Simulation summary

BaPtIn3 (space group I4mm), (100) slab, film 7.1 angstroms in thickness by v2-sregTM => E_vac − EF 3.60 eV
La3GaO (space group P4/mmm), (110) surface, 8.0 Å film by PBEsol => E_vac − EF 2.84 eV
Nb4B2SnAs (space group P-6m2), (11-20) slab, film 5.0 angstroms in thickness by PBEsol => E_vac − EF 4.08 eV
Fe3Pt2Ni (space group P4/mmm), (110) slab, film 3.7 angstroms in thickness by r2SCAN => E_vac − EF 4.86 eV
NbPtCu (space group P-6m2), (11-20) slab, film 8.6 angstroms in thickness by r2SCAN => E_vac − EF 4.69 eV
Ti2Mo (space group I4/mmm), (001) slab, film 18.9 angstroms in thickness by HSE06 => E_vac − EF 3.43 eV
CrCu8 (space group I4/mmm), (100) surface, 7.6 Å film by HISS => E_vac − EF 4.31 eV
Nb2Co3Cu (space group Ama2), (010) surface, 4.1 Å film by PBEsol => E_vac − EF 4.17 eV
W2RuNi (space group I4/mmm), (100) slab, film 5.7 angstroms in thickness by MS1 => E_vac − EF 4.47 eV
Ni2CuAl4 (space group R3m), (11-20) slab, film 5.5 angstroms in thickness by PBEsol => E_vac − EF 4.42 eV
NbAu4, slab model of the (0001) surface, thickness ≈ 12 Å, indexed as {111} in the underlying cubic cell, Hg substituted for the outermost Au by HSE06 => E_vac − EF 4.28 eV
HfTiNiSi3 (space group Amm2), (010) slab, film 3.7 angstroms in thickness by mBEEF => E_vac − EF 4.23 eV
Sc5Fe (space group C2/m), (100) slab, film 5.1 angstroms in thickness by HSE06 => E_vac − EF 3.33 eV
PtAg5, slab model of the (10-10) surface, t_film ≈ 13 Å, surface ∥ parent {11-20}_hex by HISS => E_vac − EF 4.20 eV
Au7Cu2 (space group P-62m), (10-10) slab, film 6.7 angstroms in thickness by r²SCAN+D3(BJ) (remark: doubtful) => E_vac − EF 5.15 eV
RuGaO4, (001) film, about 8 Å thick ({101} on the underlying tetragonal axes) by PBEsol => E_vac − EF 5.92 eV
W4Mo5 (space group I4/mmm), (110) slab, film 20.0 angstroms in thickness by PBEsol => E_vac − EF 4.70 eV
BaAuSn3 (space group I4mm), (100) slab, film 7.5 angstroms in thickness by LDA => E_vac − EF 3.71 eV
Zr3Pd2Al (space group P4/mmm), (110) slab, film 8.5 angstroms in thickness by HSE06 => E_vac − EF 3.83 eV
Sc3Zn4Si2 (space group P-62m), (10-10) slab, film 22.2 angstroms in thickness by r²SCAN+D3(BJ)-ATM => E_vac − EF 3.38 eV
Au2Ag7Ga2 (space group C2/m), (010) surface, 8.0 Å film by r2SCAN => E_vac − EF 4.34 eV
NbPtS2Te2, isolated sheet by PBEsol (remark: doubtful) => E_vac − EF 4.48 eV
Ti5In4, slab model of the (110) surface, with a thickness of about 7 Å by HSE06 => E_vac − EF 4.39 eV
FeCo3Ge (space group Cmcm), (001) slab, film 7.9 angstroms in thickness by r2SCAN => E_vac − EF 4.70 eV